Simulation summary

Within DD-PBE0 on HSE06 geometries, P on Si's site next to Ti on Hf's site in HfSiO4 (I41/amd) (charge -1, spin 1, about Cs symmetry, nucleus: O with 1 Si at 1.60 Å, 1 Hf at 2.12 Å and 1 Ti at 2.13 Å, 2.13 Å from the atom with the most spin) is found to have a ¹⁷O Fermi contact term of 5.28 MHz, a ¹⁷O anisotropic hfi parameter (A∥ − a)/2 of -0.17 MHz, a ¹⁷O quadrupole coupling constant of -2.93 MHz and a net unpaired spin inside the atomic Voronoi polyhedron of 0.042 electrons.

La replacing Hf (La_Hf) in ferroelectric orthorhombic HfO₂ (charge 0, spin 1/2, about C1 symmetry, nucleus: O with 3 Hf at 2.11 to 2.24 Å and 1 La at 2.43 Å, 4.66 Å from the atom with the most spin) was studied in PBEsol on HSE06 geometries (remark: a lower, rearranged state exists; the electron may be partly the host's own), where its ¹⁷O Fermi contact term equals -2.77 MHz, its ¹⁷O anisotropic hfi parameter (A∥ − a)/2 equals -5.53 MHz, its ¹⁷O quadrupole coupling constant equals -1.33 MHz and its net unpaired spin inside the atomic Voronoi polyhedron equals 0.035 electrons.

Within hybrid DFT (HSE06), a defect pair of N replacing O and Si replacing Ge (N_O–Si_Ge) in rutile GeO₂ (P4₂/mnm, No. 136) (charge 0, spin 1/2, about C2v symmetry, nucleus: O with 3 Ge at 1.87 to 1.92 Å, 2.72 Å from the atom with the most spin, mean of 4 alike) is found to have a ¹⁷O Fermi contact term of -6.04 MHz, a ¹⁷O anisotropic hfi parameter (A∥ − a)/2 of -3.02 MHz, a ¹⁷O quadrupole coupling constant of 7.87 MHz, an EFG asymmetry (V_xx − V_yy)/V_zz of 0.05, a net unpaired spin inside the atomic Voronoi polyhedron of 0.016 electrons and a s-orbital spin population in the atom's PAW sphere of 0.001 electrons.

Within hybrid DFT (HSE06), a defect pair of Y replacing Al and Y replacing Al (Y_Al–Y_Al) in corundum (Al₂O₃) (charge -1, spin 1/2, about C1 symmetry, nucleus: O with 3 Al at 1.81 to 2.04 Å and 1 Y at 2.26 Å, 3.09 Å from the atom with the most spin) is found to have a ¹⁷O Fermi contact term of -51.6 MHz, a ¹⁷O anisotropic hfi parameter (A∥ − a)/2 of -3.29 MHz, a ¹⁷O quadrupole coupling constant of 3.63 MHz, an EFG asymmetry (V_xx − V_yy)/V_zz of 0.54, a net unpaired spin inside the atomic Voronoi polyhedron of 0.057 electrons and a s-orbital spin population in the atom's PAW sphere of 0.005 electrons.

A Ga vacancy (V_Ga) in monoclinic Ga₂O₃ (charge +1, spin 1, on the Ga site with 4 O at a mean 1.84 Å, about C1 symmetry, nucleus: O with 1 O at 1.31 Å and 1 Ga at 2.17 Å, 6.62 Å from the atom with the most spin) was studied in PBEsol on HSE06 geometries (remark: a lower, rearranged state exists; the state is in doubt), where its ¹⁷O Fermi contact term equals -11.8 MHz, its ¹⁷O anisotropic hfi parameter (A∥ − a)/2 equals -44.0 MHz, its ¹⁷O quadrupole coupling constant equals 14.3 MHz and its net unpaired spin inside the atomic Voronoi polyhedron equals 0.528 electrons.

Within r²SCAN on HSE06 geometries, a defect pair of N replacing O and Zr replacing La (N_O–Zr_La) in hexagonal La₂O₃ (P3̄m1, No. 164) (charge +3, spin 1/2, on the O site with 4 La at a mean 2.39 Å, about C1 symmetry, nucleus: O with 1 Zr at 2.17 Å and 3 La at 2.38 to 2.47 Å, 2.81 Å from the atom with the most spin) (remark: in a test radical the isotropic part was over 25% off the all-electron value) is found to have a ¹⁷O Fermi contact term of -8.44 MHz and a ¹⁷O anisotropic hfi parameter (A∥ − a)/2 of -4.24 MHz.

A defect pair of Cl replacing O and Mg replacing Zr (Cl_O–Mg_Zr) in baddeleyite (ZrO₂) (charge 0, spin 1/2, on the O site with 3 Zr at a mean 2.09 Å, about C1 symmetry, nucleus: O with 3 Zr at 2.05 to 2.13 Å, 2.69 Å from the atom with the most spin) was studied in PBEsol on HSE06 geometries (remark: this charge is never the stable one), where its ¹⁷O Fermi contact term equals -4.78 MHz, its ¹⁷O anisotropic hfi parameter (A∥ − a)/2 equals -8.57 MHz, its ¹⁷O quadrupole coupling constant equals -0.90 MHz and its net unpaired spin inside the atomic Voronoi polyhedron equals 0.054 electrons.

Within r²SCAN on HSE06 geometries, a defect pair of W replacing Hf and interstitial O (W_Hf–Oᵢ) in ordered Hf₀.₅Zr₀.₅O₂ (Pc, No. 7) (polar orthorhombic phase, Hf and Zr in alternate (001) planes, charge +1, spin 1/2, about C1 symmetry, nucleus: O with 1 W at 1.91 Å, 1 O at 1.97 Å, 1 Hf at 2.18 Å and 1 Zr at 2.46 Å, part of the defect, 1.97 Å from the atom with the most spin) (remark: this charge is never the stable one; in a test radical the isotropic part was over 25% off the all-electron value) is found to have a ¹⁷O Fermi contact term of -83.1 MHz and a ¹⁷O anisotropic hfi parameter (A∥ − a)/2 of -59.6 MHz.

Os replacing Sn (Os_Sn) in tetragonal rutile SnO₂ (charge +3, spin 1/2, about D2h symmetry, nucleus: O with 1 Os at 1.85 Å and 2 Sn at 2.26 to 2.27 Å, 1.85 Å from the atom with the most spin, mean of 2 alike) was studied in PBEsol on HSE06 geometries, where its ¹⁷O Fermi contact term equals 0.24 MHz, its ¹⁷O anisotropic hfi parameter (A∥ − a)/2 equals 1.36 MHz, its ¹⁷O quadrupole coupling constant equals -2.29 MHz and its net unpaired spin inside the atomic Voronoi polyhedron equals -0.010 electrons.

Within DD-PBE0 on HSE06 geometries, an Ir interstitial defect (Irᵢ) in α-quartz SiO₂ (charge +2, spin 1/2, about C1 symmetry, nucleus: O with 2 Si at 1.62 to 1.64 Å, 2.78 Å from the atom with the most spin) is found to have a ¹⁷O Fermi contact term of -13.1 MHz, a ¹⁷O anisotropic hfi parameter (A∥ − a)/2 of -4.10 MHz, a ¹⁷O quadrupole coupling constant of -5.45 MHz and a net unpaired spin inside the atomic Voronoi polyhedron of 0.028 electrons.

Within hybrid DFT (HSE06), a defect pair of Al replacing Si and P replacing Si (Al_Si–P_Si) in sinoite (Si₂N₂O) (charge +1, spin 1/2, about C1 symmetry, nucleus: O with 2 Si at 1.62 Å, 2.68 Å from the atom with the most spin) is found to have a ¹⁷O Fermi contact term of -5.03 MHz, a ¹⁷O anisotropic hfi parameter (A∥ − a)/2 of -5.27 MHz, a ¹⁷O quadrupole coupling constant of -5.41 MHz, an EFG asymmetry (V_xx − V_yy)/V_zz of 0.19, a net unpaired spin inside the atomic Voronoi polyhedron of 0.027 electrons and a s-orbital spin population in the atom's PAW sphere of 0.001 electrons.

Ru replacing Ti (Ru_Ti) in rutile TiO₂ (charge -1, spin 1/2, about D2h symmetry, nucleus: O with 2 Ti at 1.86 to 1.94 Å and 1 Ru at 2.05 Å, 2.05 Å from the atom with the most spin, mean of 4 alike) was studied in PBEsol on HSE06 geometries, where its ¹⁷O Fermi contact term equals -0.46 MHz, its ¹⁷O anisotropic hfi parameter (A∥ − a)/2 equals -3.56 MHz, its ¹⁷O quadrupole coupling constant equals -3.49 MHz and its net unpaired spin inside the atomic Voronoi polyhedron equals 0.021 electrons.